DFT results

| Formula | Case | Method | Result |
|---|---|---|---|
| gaseous MoH(NH2)Br4 | - | ωB97X-D3(BJ) | molecular dipole moment 2.11 D |
| single gas-phase pair of neutral Cu and Nb atoms | lowest electronic state found, positive if the Nb end is positive | scalar-relativistic r2SCAN | μ(R = 0.7 Å) 4.04 D; μ(R = 0.8 Å) 4.51 D; μ(R = 0.9 Å) 4.84 D; μ(R = 1 Å) 4.95 D; μ(R = 1.1 Å) 4.87 D; μ(R = 1.2 Å) 4.69 D |
| gaseous MgCp2(AsH3) | - | PBE0-D3(BJ) | μ 0.71 D; HOMO energy, E_HOMO -6.43 eV; computed E_gap (HOMO-LUMO) 6.07 eV; zero-point vibrational energy (ZPVE) 499.6 kJ/mol; absolute entropy at 298 K (standard state) 527 J/(mol K); harmonic frequency of the strongest IR band 798 cm^-1 |
| gaseous Hf(OSiH2OSiH2OSiH2(cyclo[CHCHCHCHCH]))Cl3 | - | ωB97X-D3(BJ) | molecular dipole moment 5.29 D |
| gaseous Pb(OH)2 | - | PBE0-D3(BJ) | μ 3.48 D; HOMO energy, E_HOMO -7.71 eV; computed E_gap (HOMO-LUMO) 5.63 eV; zero-point vibrational energy (ZPVE) 67.2 kJ/mol; absolute entropy at 298 K (standard state) 308 J/(mol K); harmonic frequency of the strongest IR band 522 cm^-1 |
| single gas-phase pair of neutral Si and Bi atoms | lowest electronic state found, positive if the Bi end is positive | scalar-relativistic r2SCAN | μ(R = 0.25 Å) 0.16 D; μ(R = 0.3 Å) 1.21 D; μ(R = 0.35 Å) 2.29 D; μ(R = 0.4 Å) 2.73 D; μ(R = 0.45 Å) 0.44 D; μ(R = 0.5 Å) -1.18 D |
| gaseous Al(CH3)2(OH) | - | ωB97X-D3(BJ) | molecular dipole moment 1.36 D |
| gaseous BiF2 | name: bismuth difluoride | ωB97M-V without VV10//ωB97X-D3(BJ) | molecular dipole moment 4.37 D |